When Se8TaW3 (space group Pmm2) ((010)-plane biaxial strain: +1.5%) is calculated with PBE+D3(BJ), the a is 3.367 Å, the cell parameter along the b axis is 12.61 Å, the lattice parameter c is 5.838 Å, the mass per unit volume is 9.138 g/cc, the average nearest-neighbour interatomic distance is 2.554 Å and the minimum first-shell distance around Se is 2.550 Å.
When Cs2GeI6Pb (space group Fm-3m) is calculated with DFT-PBEsol, the a is 12.08 Å, the mass per unit volume is 4.924 g/cc, the average nearest-neighbour interatomic distance is 3.209 Å, the minimum first-shell distance around I is 2.918 Å and the longest I bond length in the first coordination shell is 3.122 Å.
When HfZr5N6 (space group C2/m) (-0.75% biaxial strain in the (010) plane) is calculated with DFT-r2SCAN, the a is 16.70 Å, the cell parameter along the b axis is 3.249 Å, the lattice parameter c is 5.565 Å, the mass per unit volume is 8.385 g/cc, the average nearest-neighbour interatomic distance is 2.257 Å and the minimum first-shell distance around Hf is 2.231 Å.
When NbSi7C8 (space group P3m1) (+3% biaxial strain in the (0001) plane) is calculated with DFT-PBEsol, the a is 3.196 Å, the lattice parameter c is 20.53 Å, the mass per unit volume is 3.525 g/cc, the average nearest-neighbour interatomic distance is 1.914 Å, the minimum first-shell distance around Si is 1.889 Å and the longest Si bond length in the first coordination shell is 1.942 Å.